First-principles data

Formula  Space group  System  Theory  ε_s
Sr2SnZrO6  I4/m  -  DFT (PBEsol)  26
La1 O6 Sb1 Zn2  R3̄, No. 148  -  DFT (PBEsol)  18
ordered Hf₀.₇₅Zr₀.₂₅O₂  Amm2, No. 38  [001] axis strained uniaxially by +1%  DFT (PBEsol)  67
ordered BeSe₀.₂₅S₀.₇₅  P4̄3m, No. 215  -  DFT (r2SCAN)  7